According to DFT (LDA), intermetallic MnGa$_{2}$Al$_{6}$ in P$\bar{6}$ (remark: doubtful: it includes the strain energy of another functional's geometry) has an E$_{rel}$ (reference: P$\bar{6}$2m ordering, 0% unlike pairs) of 66.03 meV atom⁻¹.